Computed values

According to PBEsol, Si: silicon with 2 Si and 1 Sn added, structure 348860 has an energy change from the start of -1.80 eV.